DFT results

Crystal, Case, Method, Remark, Result
low quartz (silicon dioxide), "(O(i) + H(i)) complex, charge +1, C1 symmetry, local vibrational mode: the highest of 3, mainly a stretch of O-H", r²SCAN, "rough, as the stretch pulls hard on its neighbours", harmonic frequency shift on replacing the defect's hydrogen with deuterium -844.6 cm⁻¹; harmonic frequency ratio r = ω(H)/ω(D) for deuterium substitution of the defect's hydrogen 1.367; Δω_harm (¹⁶O → ¹⁸O at the defect O) -11.6 cm⁻¹
low-density a-InGaZnO4 model with ρ = 5.24 g·cm⁻³, "Ga atom (bonded to 4 O at 1.81 to 1.89 Å) (the highest in coupling of 3 such), defect-free quenched configuration #1", HSE06 on r2SCAN geometries, "such values missed their lab check; a learned potential made the glass; the sign means little, as η is near 1", NQCC C_Q for Ga-71 -20.3 MHz
the aqueous cleavage of the B-N bond of B(OH)2-NHBH2 (a cluster model of boron nitride) by HF2⁻, "3 further explicit waters, etchant at 1 mol/L, associative path", ωB97M-V/C-PCM//B3LYP-D4, this method missed its lab check; the change with temperature is unreliable, log10 of the Eyring rate constant per bond (s⁻¹) at 80 °C and 1 M etchant 1.3
4H-carborundum, "(O(C) + As(Si)) complex, energetically preferred configuration in each charge state", r²SCAN, not checked against measurements, "relaxation volume at charge +2, Fermi level at the top of the valence band 3.6 Å3; relaxation volume of the defect with charge +2, electron chemical potential at the CBM 4.3 Å3; change in formation energy per unit tensile biaxial strain in the (001) plane for charge state +2 with the Fermi level at the valence band maximum -209 meV/%; strain derivative of the defect formation energy for uniaxial stress along [100] (tensile strain positive), charge state +2, EF at the VBM, minimum over defect orientations -122 meV/%; max. dE_f/dε over orientations (uniaxial stress ∥ [100], tensile ε > 0, q = +2, EF = E_VBM) -8 meV/%"